{"formula": "ZnGaNO", "sg": "Pmc2₁, no. 26", "case": "(010)-oriented surface, thickness t = 16.7 Å", "xc": "HSE12s", "IP [eV]": 6.49}